Simulation summary

Within LDA, a bilayer of H-MoSTe (S-Mo-Te from the bottom) on WSe2 in AbA BaB stacking (sites lettered from the bottom, anions in capitals, strained to a common lattice) (remark: not checked against measurements) is found to have an interlayer spacing between the facing atomic planes of 2.972 Å, an electrostatic potential step (vacuum above minus below) of 1300.2 mV, an interlayer shear mode of rigid layers of 17.4 cm-1 and an interlayer breathing mode of rigid layers of 30.9 cm-1. an antiparallel-stacked HfS₂ bilayer in the AbC AcB configuration (at -4% biaxial strain, sites lettered from the bottom, anions in capitals) was studied in LDA (remark: not checked against measurements), where its interlayer spacing between the facing atomic planes equals 2.860 Å, its electrostatic potential step (vacuum above minus below) equals 122.3 mV, its interlayer shear mode of rigid layers equals 13.3 cm-1, its interlayer breathing mode of rigid layers equals 34.0 cm-1 and its mean electrostatic potential at the upper layer's atoms minus the lower's equals 102.9 mV.